DFT results

compound & symmetry & functional & result \\
\hline
spinel CuCrTiS$_{4}$ & Imma & r2SCAN & orbital-resolved DOS at E$_{F}$ for Cu 3d (eV⁻¹ per Cu atom) 0.030; orbital-resolved DOS at E$_{F}$ for Cr 3d (eV⁻¹ per Cr atom) 0.006; orbital-resolved DOS at E$_{F}$ for Ti 3d (eV⁻¹ per Ti atom) 0.078; orbital-resolved DOS at E$_{F}$ for S 3p (eV⁻¹ per S atom) 0.019 \\
YCu2 & Imma & r2SCAN & orbital-resolved DOS at E$_{F}$ for Y 4d (eV⁻¹ per Y atom) 1.04; orbital-resolved DOS at E$_{F}$ for Cu 3d (eV⁻¹ per Cu atom) 0.074 \\
HfZrTiIr & Imm2 & r2SCAN & orbital-resolved DOS at E$_{F}$ for Hf 5d (eV⁻¹ per Hf atom) 0.52; orbital-resolved DOS at E$_{F}$ for Zr 4d (eV⁻¹ per Zr atom) 0.74; orbital-resolved DOS at E$_{F}$ for Ti 3d (eV⁻¹ per Ti atom) 0.90; orbital-resolved DOS at E$_{F}$ for Ir 5d (eV⁻¹ per Ir atom) 0.34 \\
Zr$_{3}$Ti$_{2}$Sn$_{3}$ & P6$_{3}$/mcm & r2SCAN & orbital-resolved DOS at E$_{F}$ for Zr 4d (eV⁻¹ per Zr atom) 0.60; orbital-resolved DOS at E$_{F}$ for Ti 3d (eV⁻¹ per Ti atom) 1.06; orbital-resolved DOS at E$_{F}$ for Sn 5s (eV⁻¹ per Sn atom) 0.003; orbital-resolved DOS at E$_{F}$ for Sn 5p (eV⁻¹ per Sn atom) 0.065 \\
BaPd$_{3}$Pt$_{2}$ & P6/mmm & r2SCAN & orbital-resolved DOS at E$_{F}$ for Ba 5d (eV⁻¹ per Ba atom) 0.16; orbital-resolved DOS at E$_{F}$ for Pd 4d (eV⁻¹ per Pd atom) 0.86; orbital-resolved DOS at E$_{F}$ for Pt 5d (eV⁻¹ per Pt atom) 0.76 \\
La2Pd3AgAs4 & P-4m2 & r2SCAN & orbital-resolved DOS at E$_{F}$ for La 5d (eV⁻¹ per La atom) 0.28; orbital-resolved DOS at E$_{F}$ for La 4f (eV⁻¹ per La atom) 0.11; orbital-resolved DOS at E$_{F}$ for Pd 4d (eV⁻¹ per Pd atom) 0.28; orbital-resolved DOS at E$_{F}$ for Ag 4d (eV⁻¹ per Ag atom) 0.073; orbital-resolved DOS at E$_{F}$ for As 4s (eV⁻¹ per As atom) 0.032; orbital-resolved DOS at E$_{F}$ for As 4p (eV⁻¹ per As atom) 0.33 \\
Sc$_{6}$MgAl & P4/mmm & r2SCAN & orbital-resolved DOS at E$_{F}$ for Sc 3d (eV⁻¹ per Sc atom) 1.14; orbital-resolved DOS at E$_{F}$ for Al 3p (eV⁻¹ per Al atom) 0.19 \\
Y$_{2}$CuGe$_{2}$ & C2/m & r2SCAN & orbital-resolved DOS at E$_{F}$ for Y 4d (eV⁻¹ per Y atom) 0.67; orbital-resolved DOS at E$_{F}$ for Cu 3d (eV⁻¹ per Cu atom) 0.099; orbital-resolved DOS at E$_{F}$ for Ge 4s (eV⁻¹ per Ge atom) 0.026; orbital-resolved DOS at E$_{F}$ for Ge 4p (eV⁻¹ per Ge atom) 0.23 \\
Pd3Pt2In & P21/m & r2SCAN & orbital-resolved DOS at E$_{F}$ for Pd 4d (eV⁻¹ per Pd atom) 0.73; orbital-resolved DOS at E$_{F}$ for Pt 5d (eV⁻¹ per Pt atom) 0.94; orbital-resolved DOS at E$_{F}$ for In 5s (eV⁻¹ per In atom) 0.096; orbital-resolved DOS at E$_{F}$ for In 5p (eV⁻¹ per In atom) 0.16 \\
Ca$_{3}$AgAu$_{2}$ & Cmmm & r2SCAN & orbital-resolved DOS at E$_{F}$ for Ca 3d (eV⁻¹ per Ca atom) 0.75; orbital-resolved DOS at E$_{F}$ for Ag 4d (eV⁻¹ per Ag atom) 0.032; orbital-resolved DOS at E$_{F}$ for Au 5d (eV⁻¹ per Au atom) 0.049 \\
V$_{4}$AlSnC$_{2}$ & P$\bar{6}$m2 & r2SCAN & orbital-resolved DOS at E$_{F}$ for V 3d (eV⁻¹ per V atom) 0.91; orbital-resolved DOS at E$_{F}$ for Al 3p (eV⁻¹ per Al atom) 0.083; orbital-resolved DOS at E$_{F}$ for Sn 5s (eV⁻¹ per Sn atom) 0.025; orbital-resolved DOS at E$_{F}$ for Sn 5p (eV⁻¹ per Sn atom) 0.14; orbital-resolved DOS at E$_{F}$ for C 2p (eV⁻¹ per C atom) 0.046 \\
Sc$_{2}$Co$_{2}$Si & C2/c & r2SCAN & orbital-resolved DOS at E$_{F}$ for Sc 3d (eV⁻¹ per Sc atom) 0.48; orbital-resolved DOS at E$_{F}$ for Co 3d (eV⁻¹ per Co atom) 0.35; orbital-resolved DOS at E$_{F}$ for Si 3p (eV⁻¹ per Si atom) 0.20 \\
Ta$_{2}$VC$_{2}$ & C2/m & r2SCAN & orbital-resolved DOS at E$_{F}$ for Ta 5d (eV⁻¹ per Ta atom) 0.40; orbital-resolved DOS at E$_{F}$ for V 3d (eV⁻¹ per V atom) 0.92; orbital-resolved DOS at E$_{F}$ for C 2p (eV⁻¹ per C atom) 0.082 \\
MgNiP & P4/nmm & r2SCAN & orbital-resolved DOS at E$_{F}$ for Ni 3d (eV⁻¹ per Ni atom) 0.81; orbital-resolved DOS at E$_{F}$ for P 3p (eV⁻¹ per P atom) 0.49 \\
Ta$_{2}$VPt$_{3}$ & Pmma & r2SCAN & orbital-resolved DOS at E$_{F}$ for Ta 5d (eV⁻¹ per Ta atom) 0.56; orbital-resolved DOS at E$_{F}$ for V 3d (eV⁻¹ per V atom) 0.73; orbital-resolved DOS at E$_{F}$ for Pt 5d (eV⁻¹ per Pt atom) 0.27 \\
Cu3SiSeS3 & Cm & r2SCAN & orbital-resolved DOS at E$_{F}$ for Cu 3d (eV⁻¹ per Cu atom) 0.92; orbital-resolved DOS at E$_{F}$ for Si 3p (eV⁻¹ per Si atom) 0.052; orbital-resolved DOS at E$_{F}$ for Se 4p (eV⁻¹ per Se atom) 1.07; orbital-resolved DOS at E$_{F}$ for S 3p (eV⁻¹ per S atom) 0.70 \\
La$_{2}$AlSb$_{4}$ & P$\bar{4}$m2 & r²SCAN+rVV10 & orbital-resolved DOS at E$_{F}$ for La 5d (eV⁻¹ per La atom) 0.35; orbital-resolved DOS at E$_{F}$ for La 4f (eV⁻¹ per La atom) 0.066; orbital-resolved DOS at E$_{F}$ for Al 3p (eV⁻¹ per Al atom) 0.15; orbital-resolved DOS at E$_{F}$ for Sb 5s (eV⁻¹ per Sb atom) 0.028; orbital-resolved DOS at E$_{F}$ for Sb 5p (eV⁻¹ per Sb atom) 0.14 \\
WPd$_{5}$Au$_{4}$ & P4/mmm & r2SCAN & orbital-resolved DOS at E$_{F}$ for W 5d (eV⁻¹ per W atom) 0.92; orbital-resolved DOS at E$_{F}$ for Pd 4d (eV⁻¹ per Pd atom) 0.47; orbital-resolved DOS at E$_{F}$ for Au 5d (eV⁻¹ per Au atom) 0.13 \\
Cu$_{15}$Zn$_{4}$Ge & P4/mmm & r2SCAN & orbital-resolved DOS at E$_{F}$ for Cu 3d (eV⁻¹ per Cu atom) 0.10; orbital-resolved DOS at E$_{F}$ for Zn 3d (eV⁻¹ per Zn atom) 0.007; orbital-resolved DOS at E$_{F}$ for Ge 4s (eV⁻¹ per Ge atom) 0.079; orbital-resolved DOS at E$_{F}$ for Ge 4p (eV⁻¹ per Ge atom) 0.54 \\
SrAu3Si & P4/nmm & r2SCAN & orbital-resolved DOS at E$_{F}$ for Sr 4d (eV⁻¹ per Sr atom) 0.60; orbital-resolved DOS at E$_{F}$ for Au 5d (eV⁻¹ per Au atom) 0.067; orbital-resolved DOS at E$_{F}$ for Si 3p (eV⁻¹ per Si atom) 0.32 \\
Ag2Au4Zn5 & P2/m & r2SCAN & orbital-resolved DOS at E$_{F}$ for Ag 4d (eV⁻¹ per Ag atom) 0.035; orbital-resolved DOS at E$_{F}$ for Au 5d (eV⁻¹ per Au atom) 0.063; orbital-resolved DOS at E$_{F}$ for Zn 3d (eV⁻¹ per Zn atom) 0.004 \\
Ca$_{8}$P$_{5}$ & Amm2 & r²SCAN+rVV10 & orbital-resolved DOS at E$_{F}$ for Ca 3d (eV⁻¹ per Ca atom) 0.30; orbital-resolved DOS at E$_{F}$ for P 3p (eV⁻¹ per P atom) 0.084 \\
MgNi$_{2}$Sn & P6$_{3}$/mmc & r2SCAN & orbital-resolved DOS at E$_{F}$ for Ni 3d (eV⁻¹ per Ni atom) 0.58; orbital-resolved DOS at E$_{F}$ for Sn 5s (eV⁻¹ per Sn atom) 0.038; orbital-resolved DOS at E$_{F}$ for Sn 5p (eV⁻¹ per Sn atom) 0.40 \\
Sr2MgZn3In4 & P-4m2 & r2SCAN & orbital-resolved DOS at E$_{F}$ for Sr 4d (eV⁻¹ per Sr atom) 0.45; orbital-resolved DOS at E$_{F}$ for Zn 3d (eV⁻¹ per Zn atom) 0.010; orbital-resolved DOS at E$_{F}$ for In 5s (eV⁻¹ per In atom) 0.046; orbital-resolved DOS at E$_{F}$ for In 5p (eV⁻¹ per In atom) 0.59 \\